Calculated properties

1. otherwise unpassivated GaN(10$\bar{1}$0) surface, reaction H2O(g) + Cl* → OH* + HCl(g) (exchange with a surface group; the molecule's H atom bonds to the surface group's Cl atom, and the rest of the molecule stays on the surface) at a surface Ga atom, a neighbouring N bears H, 1.32 nm² cell: r2SCAN+rVV10 zero-point correction to E$_{ads}$ before reaction 0.09 eV, ZPE correction to the reaction energy, separated reactants → separated products -0.06 eV
2. Si0.5Ge0.5(100)-(2×1), with one F on each dimer atom, etch step F2(g) → F (on a further Ge) + F (on a further Si), with the surface's Ge-Si parted (the first reaction of F2 near the Si-Ge back bond of (*Ge)SiF3; once the site has reacted with 2 F2), near the site: one Ge atom starts bonded to Si at 2.36, Ge at 2.43, Ge at 2.44, Ge at 2.45 Å, 1.22 nm² cell: r2SCAN+rVV10 (remark: one random arrangement of the alloy) ΔZPE of adsorption before reaction 0.02 eV, zero-point energy correction to the reaction energy, from separated reactants to product 0.06 eV
3. β-Si3N4(0001) with 6.0 NH2 and 6.0 NH per nm², reaction N-SiH(NMe2)2* + N → N-Si(NMe2)2* + NH (hydrogen abstraction by a radical; following N-H* + SiH(NMe2)3 → N-SiH(NMe2)2* + HNMe2; the grafted Si is bonded to one NH of the surface), 1.50 nm² cell: r2SCAN+rVV10 (remark: no other adsorption site was searched) zero-point correction to the adsorption energy of the unreacted molecule 0.01 eV
4. dimer-reconstructed Si(100)-(2×1) surface with each dimer atom capped by one I, etch step (*Si)2(*SiI)SiI + I(g) → Si-I-Si, with the radical bridging the two atoms whose bond has parted (I• breaking the Si-Si back bond), 1.18 nm² cell: r2SCAN+rVV10 (remark: includes the strain of a crowded layer; without the halogen atom's spin-orbit coupling) ΔZPE of adsorption before reaction 0.01 eV
5. bare Cu(111), reaction Ta(NMe2)5 → Ta(NMe2)4* + NMe2* (dissociative adsorption), 0.88 nm² cell: r2SCAN+rVV10 zero-point correction to E$_{ads}$ before reaction -0.02 eV, zero-point energy correction to the reaction energy from the separated reactants to the product -0.02 eV
6. (101)-oriented α-cristobalite SiO$_2$ with 4.9 single surface silanol groups per square nanometer, etch step (*O)3Zr(OH) + HCl(g) → (*O)3ZrCl + H2O(g) (HCl replacing OH; Zr in place of the reacting Si atom), 1.63 nm² cell: r2SCAN+rVV10 ΔZPE for reactant adsorption 0.04 eV
7. hydroxylated wurtzite ZnO (10$\bar{1}$0) with terminal OH, bridging OH and H$_2$O densities of 3.0, 3.0 and 3.0 nm⁻² respectively, reaction O-H* + Si2Cl6 → O-Si(SiCl3)Cl2* + HCl (first ligand exchange; SiCl3 = trichlorosilyl), 1.34 nm² cell: r2SCAN+rVV10 (remark: that state lies past the path's highest saddle) zero-point correction to E$_{ads}$ before reaction 0.04 eV
8. amorphous Si$_2$N$_2$O surface with 1.7 NH$_2$/nm², 3.4 OH/nm² and 3.4 NH/nm², etch step (*N)(*O)2Si(NH2) + HF(g) → (*O)2SiF(NH2) + *NH (HF breaking the Si-N back bond, with a neighbouring group of the surface as the proton's relay), at the Si that starts bonded to O at 1.63, O at 1.64, N at 1.71 and N at 1.72 Å, whose 1.72 Å bond breaks, 1.18 nm² cell: r2SCAN+rVV10 (remark: one patch of a glass that a learned potential made; one site of one small amorphous model; the surface is metastable, as it has a lower form) ΔZPE for reactant adsorption 0.09 eV
9. fluorinated alpha-Al$_2$O$_3$(0001), 10.2 F/nm², ligand transfer F* + SnCl4 → Cl* + SnFCl3, which hands Cl to a top Al atom (originally bonded to 2 O and 2 F), 1.37 nm² cell: r2SCAN+rVV10 (remark: the starting site has a lower form) ΔZPE of adsorption before reaction 0.02 eV, ZPE correction to the reaction energy (separated reactants → separated products) -0.01 eV
10. sixfold-coordinated site on the α-AlF$_3$ (01$\bar{1}$2) surface, ligand transfer F* + TiCl4 → Cl* + TiFCl3, which hands Cl to a top Al atom (originally bonded to 6 F; already with 1 Cl in place of as many F), 1.92 nm² cell: r2SCAN+rVV10 ΔZPE of adsorption before reaction 0.04 eV
11. hydroxylated monoclinic ZrO$_2$($\bar{1}$11), with 2.3 terminal OH, 2.3 bridging OH and 2.3 H$_2$O per nm², reaction O-H* + TiCl4 → O-TiCl3* + HCl (first ligand exchange), 1.33 nm² cell: r2SCAN+rVV10 (remark: includes a rearrangement of the surface; other bonds change too) zero-point correction to the adsorption energy of the unreacted molecule 0.04 eV
12. AlN(10$\bar{1}$0) with every surface Al capped by one NH$_2$ and every surface N by one H, reaction NH2* + H2O2 → OOH* + NH3 (surface group's replacement), 0.93 nm² cell: r2SCAN+rVV10 zero-point correction to the adsorption energy of the unreacted molecule 0.07 eV